Simulation summary

formula	system	functional	remark	infrared intensity (per cell, field normal to the surface) [km/mol]
low-cristobalite SiO$_{2}$(101) (single-silanol coverage: 4.9 nm⁻²)	band of the antisymmetric Si-C stretch of CH3 bonded to Si (mixed with the rock of CH3 bonded to Si; skeletal bend at Si bonded to two C, N and O; one mode per cell) at the reacting site after the step O-H* + SiMe3(NEt2) → O-SiMe2(NEt2)* + CH4, cell area 1.6 nm²	rev-vdW-DF2	not checked against measurements; the product may have lower forms	4.0